clean W(110) surface, reaction WF6 → WF5* + F* at a full inhibitor layer of bis(dimethylamino)dimethylsilane (bound by SiMe2(NMe2)2 → SiC4H12N* + C2H6N*; 1.3 per nm²), less one molecule per cell,, supercell area of 1.48 nm²
functional: optB88-vdW//r2SCAN+rVV10
remark: not checked against measurements
transition-state energy relative to the separated reactants: -2.08 eV
activation barrier relative to the adsorbed state: 0.40 eV
ΔETS, inhibited minus uninhibited surface, each at its best site: -0.43 eV

a-SiO2 surface terminated by 4.1 Si-CH3 nm⁻², reaction Ru(PhEt)(Et-chd) → Ru(PhEt)* + Et-chd (Ru(PhEt)(Et-chd) = (1-ethyl-1,4-cyclohexadiene)(ethylbenzene)ruthenium), supercell area of 1.45 nm²
functional: ωB97M-V//r2SCAN+rVV10
remark: r2SCAN+rVV10 missed its lab check on barriers; a lower path may exist; from a constrained structure, not a true saddle; may include the release of crowding strain; one patch of a glass that a learned potential made; the slab may have a lower form
activation barrier relative to the adsorbed state: 2.82 eV
transition-state energy relative to the separated reactants: 1.97 eV

clean TiN(100) surface, reaction Ru(EtCp)2 → C14H17Ru* + H* (by C-H scission, on the surface's metal atoms; Ru(EtCp)2 = bis(ethylcyclopentadienyl)ruthenium) at a full inhibitor layer of benzaldehyde (bound by benzaldehyde → benzaldehyde*; 2.2 per nm²), supercell area of 1.78 nm²
functional: optB88-vdW//r2SCAN+rVV10
remark: not checked against measurements; other bonds change too
ΔE, separated reactants → adsorbed products: 0.54 eV

amorphous HfO2 surface bearing 6.7 OH groups per nm², reaction [C6H6N]* + Hf(OiPr)4 → OiPr* + [C6H6N]Hf(OiPr)3 (Hf(OiPr)4 = tetraisopropoxohafnium) at a full inhibitor layer of aniline (bound by aniline + OH* → C6H6N* + H2O; 4.2 per nm²), supercell area of 1.19 nm²
functional: optB88-vdW//r2SCAN+rVV10
remark: not checked against measurements; one patch of a glass that a learned potential made
ΔE, separated reactants → adsorbed products: -0.74 eV